Calculated properties

At the ωB97X-D3(BJ) level, the gas-phase formation of Ta(PH₂)Cl₄ and HCl from TaCl₅ and PH₃ by protonolysis shows a Ta-Cl distance (reacting bond in the first reactant) of 2.27 Å, a Ta-Cl Mayer bond order (reacting bond in the first reactant) of 1.22, a Hirshfeld charge on the Ta in the first reactant of 0.61 e, a H-P distance (reacting bond in the second reactant) of 1.42 Å and a H-P Mayer bond order (reacting bond in the second reactant) of 0.98.
According to ωB97X-D3(BJ), the gas-phase ligand exchange Ta((CH3)3CN)(N(CH3)2)3 + BCl3 → Ta((CH3)3CN)(N(CH3)2)2Cl + BCl2N(CH3)2 has a Ta-Cl distance (new bond in the first product) of 2.35 Å, a Ta-Cl Mayer bond order (new bond in the first product) of 1.00, a Hirshfeld charge on the Ta in the first product of 0.64 e, a B-N distance (new bond in the second product) of 1.39 Å, a B-N Mayer bond order (new bond in the second product) of 1.48 and a Hirshfeld charge on the B in the second product of 0.16 e.